First-principles data

W6Si3C2N (space group P2, No. 3) by PBEsol -> DOS within ~0.4 eV of E_F 0.467 states/eV per atom, arithmetic mean of the Voigt and Reuss shear moduli 97.59 GPa, Young's modulus (Voigt–Reuss–Hill average) 261.3 GPa, max. Γ phonon freq. (computed cell) 673.1 cm^-1, ΔE_mix vs. Pmm2 W2SiN and Pmm2 W2SiC -11.36 meV/atom, ν_H 0.339
ScLaP (space group I4/mmm, No. 139) by r2SCAN+SOC -> DOS within ~0.4 eV of E_F 1.111 states/eV per atom
TaVFe (space group P4/nbm) by r2SCAN+rVV10 -> DOS within ~0.4 eV of E_F 1.228 states/eV per atom
Zr2PtPdGa2 (space group P-6m2) by r2SCAN+SOC -> DOS within ~0.4 eV of E_F 0.599 states/eV per atom